* α-SnO (P4/nmm), (001) surface: r²SCAN+rVV10 ionization potential 4.43 eV [experimental value: SnO (P4/nmm): ionisation energy = 4.65 eV (film, p-type, measured in air, photoelectron spectroscopy in air)]
* Zn2GeSiAs4 (I-42m): HSE06 computed band gap 0.47 eV